First-principles data

1. Pb₂B₅O₉Br (Pnn2, #34): DFT (r2SCAN) average Bader charge of Pb 1.46 e, average Bader charge of B 2.43 e, average Bader charge of O -1.61 e, average Bader charge of Br -0.61 e
2. cesium protactinium uranium sulfide Cs₃Pa₃US₈ (R3̄m, #166): r²SCAN+rVV10 average Bader charge of Cs 0.78 e, average Bader charge of Pa 2.07 e, average Bader charge of U 1.89 e, average Bader charge of S -1.31 e